Calculated properties

Within r2SCAN+rVV10 with HSE06 band edges, Ni(111) on SrF2(111) (fluorite structure) is found to have a ΦBn of 3.45 eV.

Within dielectric-dependent PBE0, amorphous Sc0.7Sn0.3O1.65 on Si (remark: a learned potential made the glass; this method failed its lab check) is found to have a calculated gate dielectric bandgap of 4.633 eV.